Formula, Space group, Method, Electronic density of states at the Fermi level N(E_F) [per eV per atom]
CaAg2, "Fd-3m, cubic", r2SCAN, 0.53